DFT results

Calculations on rhombohedral Ni4Mo (space group R-3m) with WC (remark: doubtful: it includes the strain energy of another functional's geometry) yield a ΔH_f of 0.13 eV per atom.

With HSE06, we obtain for cubic AlRhZrSr (space group F-43m) an average volume per atom of 19.5 Å3/atom.